Simulation summary

DFT (r2SCAN) run on Mn2Co4Ga2C (manganese cobalt gallium carbide), thin film exposing the (101) face, thickness: approx. 8 Å, indexing: ordered cell finished: density of states within about 0.2 eV of the Fermi energy = 0.396 states/eV per atom, spin polarisation near the Fermi level = -4.82 %, maximum local spin moment = 3.518 Bohr magnetons
hybrid DFT (HSE06) run on Ba3FeO6Sb2 (10-10) surface [P-3m1], 5.0 Å thick film (remark: not the ground state) finished: magnetic moment per atom = 0.50 Bohr magnetons per atom